First-principles data

With DFT-PBEsol, we obtain for Al5P2As2Sb in Imm2 a formation energy per atom of -0.4 eV/atom. Calculations on SnGeS4 in No. 10 with DFT (LDA) yield a formation energy per atom of -0.5 eV/atom.